DFT results

## W on Hf's site near the interface of amorphous HfO2 on monolayer WSe2, 3.4 Å into the amorphous HfO2 from interface 1, at a site bonded to 6 O
HSE06+D3(BJ) results
remark: one site in one model; shallow levels aren't counted
stable charge with the Fermi level at the VBM of monolayer WSe2: 2 e
stable charge with the Fermi level at the CBM of monolayer WSe2: 0.00 e

## H_i near the a-Al2O3/1L-WSe2 interface, site 0.4 Å deep in the WSe2 monolayer from interface 2, bound to 1 O (charge +1) or to 2 Al (charge -1)
HSE06+D3(BJ) results
remark: one site in one model; shallow levels aren't counted; its depth differs with its charge
stable charge with the Fermi level at the VBM of monolayer WSe2: 1 e
stable charge with the Fermi level at the CBM of monolayer WSe2: -1 e